Simulation summary

We ran r2SCAN on La₆Al₂GeS₁₄ in P3 and found that its u_rms of La along c at 298 K is 0.101 Å, its square root of the mean-square displacement (MSD) of La along an axis normal to c at 298 K is 0.087 Å, its u_rms of Al along c at 298 K is 0.100 Å, its square root of the mean-square displacement (MSD) of Al along an axis normal to c at 298 K is 0.092 Å, its u_rms of Ge along c at 298 K is 0.079 Å and its square root of the mean-square displacement (MSD) of Ge along an axis normal to c at 298 K is 0.092 Å.

When Lu₇YO₁₂ in I2₁2₁2₁ is calculated with r2SCAN, the gravimetric heat capacity at constant volume (298 K) is 0.267 kJ/(kg K).

We ran r²SCAN + spin-orbit coupling on LiSmGe in P-62m (remark: The undoped crystal's own electrons and holes change the coefficient by 10 μV/K or more up to 10²⁰ per cm³ at 300 K, up to 10²⁰ at 600 K and up to 10²¹ at 900 K, and the second set's often at heavier doping and lower temperature too. Those values, of which some even have their sign reversed, hang on the overlap, and on giving electrons and holes the same relaxation time. r2SCAN can close a real gap. In the DFT code and without spin-orbit coupling, HSE06 gives these bands no gap) and found that its electrical conductivity per relaxation time σ/τ of the undoped material at 300 K is 6.4 ×10¹⁸ per Ω m s, its electrical conductivity per relaxation time σ/τ of the undoped material at 600 K is 12 ×10¹⁸ per Ω m s and its electrical conductivity per relaxation time σ/τ of the undoped material at 900 K is 18 ×10¹⁸ per Ω m s.

When NaLuCl₄ in Pbcn is calculated with r²SCAN+rVV10, the average on-site IFC (Na) is 34 N/m, the average on-site IFC (Lu) is 181 N/m and the average on-site IFC (Cl) is 70 N/m.